DFT results

When layered hexagonal (held flat) Al0.75Sc0.25N with Ge on 6.25% of the cation sites and compensating vacancies on 2.08% of the cation sites (stress-free, one quasi-random Al32Sc12Ge3N48 cell) is calculated with LDA (remark: not checked against measurements), the cell parameter a is 3.376 angstrom and the unit-cell parameter c is 4.226 angstrom.

We ran r²SCAN on Bi2LaLi (space group #129) (remark: without dispersion, so weakly bound layers or chains may lie too far apart) and found that its unit-cell edge length a is 4.526 angstrom and its c-axis length is 11.223 angstrom.

When RP-structured Sr3Zr2O7 ((001) film at +2% biaxial strain, space group Cmc21, the ideal Ruddlesden-Popper cell's axes a ≤ b) is calculated with LDA (remark: not checked against measurements), the lattice parameter along the a axis is 4.149 angstrom, the length of lattice vector b is 4.149 angstrom, the c-axis length is 20.217 angstrom, the formula-unit volume is 174.02 Å³ and the mean metal–anion–metal bridging angle between octahedra is 157.3 degrees.

We ran HSE06 on polar orthorhombic ZrO2 (space group Pca2_1) with 6.25% of the cations replaced by La and 3.12% of the anions replaced by H (stress-free, one quasi-random Zr30La2O62H2 cell) (remark: not checked against measurements) and found that its cell parameter a is 5.295 angstrom, its unit-cell dimension along the b axis is 5.087 angstrom and its unit-cell parameter c is 5.121 angstrom.

When CrB-type yttrium monosilicide (space group #63) (axes c < a < b) is calculated with PBEsol, the unit-cell edge length a is 4.232 angstrom, the length of lattice vector b is 10.459 angstrom and the c-axis length is 3.807 angstrom. In experiments on it, a = 4.25 Å (on the paper's own axes).

When γ-titanium monoaluminide (space group #123) is calculated with RPBE, the unit-cell edge length a is 2.8462 angstrom and the c-axis length is 4.1058 angstrom. When TiAl (tetragonal P4/mmm) is measured, a = 2.826, c = 4.074 Å (phase in multiphase Dy-doped Ti-Al alloy, XRD Rietveld refinement).

We ran HSE06 on Li and Al co-doped wurtzite ZnO (4.17% and 4.17% of cation sites, respectively) (stress-free, one quasi-random Zn44Li2Al2O48 cell) (remark: not checked against measurements) and found that its cell parameter a is 3.237 angstrom and its unit-cell parameter c is 5.198 angstrom.

When Zn and Hf co-doped wurtzite AlN (16.7% and 16.7% of cation sites, respectively) ((0001) film at +3% biaxial strain, one quasi-random Al32Zn8Hf8N48 cell) is calculated with r²SCAN (remark: not checked against measurements), the cell parameter a is 3.315 angstrom and the unit-cell parameter c is 4.916 angstrom.